Simulation summary

HSE06-D3(BJ)//r²SCAN+rVV10 with a CCSD(T) cluster correction gives the etch step (*N)SiF3 + H2O(g) → *NH + SiF3(OH)(g) (H2O breaking the last Si-N back bond; once the site has reacted with 2 HF; the site also has a dative bond to *NH2) on a-Si3N4 with 4.3 NH2/nm² and 4.3 NH/nm² (at the Si that starts bonded to F at 1.61, F at 1.61, F at 1.63, N at 1.73 and N at 2.15 Å, whose 1.73 Å bond breaks, 1.16 nm² cell) (remark: r2SCAN+rVV10 missed its lab check on barriers; its edge-sharing tetrahedra may be unusually reactive; one patch of a glass that a learned potential made; one site of one small amorphous model; the surface is metastable, as it has a lower form) an activation barrier relative to the adsorbed reactants of 1.33 eV, a transition-state energy relative to the separated reactants of 0.94 eV and an E_a,rev (from adsorbed products) of 1.74 eV.